First-principles data

Be5Se2Te3 (space group I-4m2), at 3 GPa / PET-OMat-S (machine-learned potential) / mean lattice thermal conductivity at 300 K: 42.29 W/(m K) / lattice thermal conductivity across the c axis at 300 K: 50.17 W/(m K) / mean lattice thermal conductivity at 300 K with a single isotope of each element: 59.66 W/(m K)
Ta2W2Ag (space group I4/mmm), on the lattice of Ta2W2Ru / vdW-DF2 (remark: without LO-TO splitting) / top optical phonon: 184 cm-1
MgGa2As2O7 (space group R32) / MACE-MPA-0 (machine-learned potential) (remark: without LO-TO splitting) / top optical phonon: 892 cm-1
Mo2RuNi (space group Cmmm) / PBEsol / phonon-limited resistivity at 300 K: 12 μΩ cm
Nd3InN (space group Pm-3m) / PBEsol / density of states within about 0.2 eV of the Fermi level: 6.083 states/eV per atom / spin polarisation near the Fermi level: 88.35 % / largest spin moment on one atom: 3.128 μB
AlP (space group P42/mnm), on the lattice of AlAs / sX-LDA / calculated smallest direct gap: 2.170 eV; vs lab value: unstrained AlP (zincblende, F-43m): smallest direct gap 3.62 eV (300 K, excitonic gap, photoluminescence)
NbTa2Mo6 (space group P-31m) / r²SCAN / volume: 16 Å³/atom
In2Al5As4P3 (space group R3m), +0.5% biaxial strain in the (0001) plane / r²SCAN / lattice constant a: 4.056 Å / lattice constant c: 69.24 Å / density: 3.824 g/cm³ / mean distance to the nearest neighbour: 2.450 Å / shortest distance from In to its first shell of neighbours: 2.519 Å / longest distance from In to its first shell of neighbours: 2.565 Å
CaRu2GeP (space group I4mm) / PBEsol / resistivity times mean free path, ρλ (in the basal plane): 17.18 10⁻¹⁶ Ω m² / resistivity times mean free path, ρλ (along c): 11.44 10⁻¹⁶ Ω m² / Poisson's ratio (Hill average): 0.260 / longitudinal speed of sound in a polycrystal: 5.726 km/s / transverse speed of sound in a polycrystal: 3.261 km/s / elastic Debye temperature: 423.0 K
In2Al2PSb3 (space group R3m) / PET-OMat-S (machine-learned potential) / energy of formation: -0.1 eV/atom
Pb3Hg2SSe4 (space group R3m) / BEEF-vdW / energy of formation: -0.3 eV/atom
Au2AsPO8 (space group C2) / AM05 (remark: doubtful: it relaxed to a cell whose proportions differ from the given one's by over 8%) / volume: 15 Å³/atom
SrAlF6 (space group Fm-3m) / TPSS / energy of formation: -3.2 eV/atom
Co4S3OCl4 (space group P3m1) / r²SCAN+rVV10 / elastic constant C33: 31.07 GPa / elastic constant C44: 6.31 GPa / Poisson's ratio (Hill average): 0.262
Ba3Ca (space group Fm-3m) / PBEsol / electron-phonon coupling constant λ: 0.521 / electrons' mean free path at 300 K: 3.632 nm
In5PAs2Sb2 (space group C2/m), +2.25% shear strain between [001] and [010] / r²SCAN+SOC / calculated band gap: 0.0 eV
Sr2Cd4AlInSi2 (space group C2), at 1 GPa / r²SCAN (remark: without LO-TO splitting) / top optical phonon: 320 cm-1
HgBiOTe (space group C2) / r²SCAN / energy of formation: -0.6 eV/atom
Si4S7O (space group P1) / MACE-MPA-0 (machine-learned potential) / volume: 22 Å³/atom
ClF (space group P21/c), at 3 GPa / rVV10 / calculated band gap: 1.5 eV
RbKTe (space group P4/nmm) / PBEsol / energy of formation: -1.0 eV/atom
CaCdSi (space group P63/mmc) / HISS / shear modulus (Hill average): 37.55 GPa / Young's modulus (Hill average): 90.40 GPa / elastic constant C11: 140.7 GPa / elastic constant C12: 47.00 GPa / elastic constant C13: 22.05 GPa / elastic constant C33: 53.98 GPa
Si6CSn2Ge3 (space group C2), -1.6% biaxial strain in the (001) plane / r²SCAN / energy relative to the unstrained cell: 6.131 meV/atom / mean in-plane stress, positive in tension: -3.034 GPa
MgHg2Te3 (space group Imm2), at 2 GPa / r²SCAN / calculated smallest direct gap: 0.728 eV